First-principles data

In the lab, ZrSi2 (Cmcm) shows a formation enthalpy of -159 kJ/mol (298 K). Calculations on ZrSi2 (Pnma) with DFT-PBE yield a formation energy from the elements of -0.60 eV per atom. As measured, SnCl2 (Pnma) has a formation enthalpy of -328 kJ/mol, or -1.13 eV/atom (298 K). Calculations on SnCl2 (Amm2) with r²SCAN+rVV10 yield a formation energy from the elements of -1.20 eV per atom.